compound, symmetry, experiment, functional, remark, E_f [eV/atom]
AlAs3In2, "I-4m2, tetragonal", -, DFT-r2SCAN, doubtful: it includes the strain energy of another functional's geometry, -0.45
Cu3Ni2, "Immm, orthorhombic", -, DFT-PBEsol, -, 0.03
Hf4ZrN5, Immm, -, DFT-PBE, -, -1.76
Ga2N3Sc, "Cmc21, orthorhombic", -, DFT-PBEsol, -, -0.94
HfSi4Zr3, "Pm, monoclinic", -, rVV10, doubtful: it includes the strain energy of another functional's geometry, -0.78
rock salt potassium fluoride, -, "formation enthalpy = -134.5 kcal/mol, or -2.916 eV/atom (298 K)", DFT-r2SCAN, doubtful: it includes the strain energy of another functional's geometry, -2.94
CoFeNi2, "P4/mmm, tetragonal", -, PET-OMat-S (machine-learned potential), -, -0.06
PbCdHgSeTe2, Cm, -, DFT (LDA), doubtful: it includes the strain energy of another functional's geometry, -0.24